First-principles data

Compound, Space group, System, Method, Remark, Result
trigonal YAl₂SiGe, P3m1, "superlattice, 3/3 stacking", PBEsol, -, average DOS within approximately ±0.4 eV of the Fermi level 0.295 states/eV per atom
Zn2PI, -, sheet, PBE+D3(BJ), -, formation enthalpy -0.28 eV atom⁻¹
orthorhombic Cd₂ZnS₂Te, Imm2, -, PBE, -, formation enthalpy -0.56 eV atom⁻¹
cubic NiNbMo₂, Fm3̄m, -, PBE, -, cell parameter a 6.243 Å; density ρ 9.377 g cm⁻³; average nearest-neighbor distance 2.703 Å; average bond length from Ni to its 8 closest atoms 2.703 Å
trigonal TaNbCN, P3m1, "superlattice, 2/2 stacking", PBEsol, -, computed band gap 0.00 eV
Na2Mg2SbAs, Pccm, 2 + 2 superlattice, PBEsol, -, average volume per atom 24.9 Å^3/atom
LaLuTa2O8, C2, 1 + 1 superlattice, PBE, -, density ρ 8.548 g cm⁻³; average nearest-neighbor distance 1.984 Å; cell parameter a 7.103 Å; lattice parameter b 11.21 Å; c 5.124 Å; cell angle beta (conventional cell) 130.1 °
cubic MgNb₃, Pm3̄n, -, PBE+SOC, "doubtful: the average over energy may be far from the value at the Fermi level itself, and can even change the other way", average DOS within approximately ±0.4 eV of the Fermi level 1.365 states/eV per atom